Calculated properties

formula & symmetry & theory & remark & DOS within ~0.4 eV of EF [states/eV per atom] \\
\hline
IrNb3 & Pm-3n & vdW-DF-cx & - & 0.766 \\
Nb2PS2Sb & Cm & revPBE & doubtful: the average over energy may be far from the value at the Fermi level itself, and can even change the other way & 0.399 \\